Computed values

ωB97X-D3(BJ) predicts that the gas-phase insertion reaction of SiF₂ with YCl₃ giving Y(SiClF₂)Cl₂ (remark: the bond is only partly broken in the product) has a separation in the product of the yttrium and chlorine atoms whose bond was cleaved of 2.60 Å, a residual Y···Cl Mayer bond order in the product after cleavage of that bond of 0.57, a length of the newly formed Y–Si bond in the product of 2.81 Å, a Mayer bond index for the Y-Si bond formed in the product of 0.67, a length of the newly formed Si–Cl bond in the product of 2.36 Å and a Mayer bond index for the Si-Cl bond formed in the product of 0.62.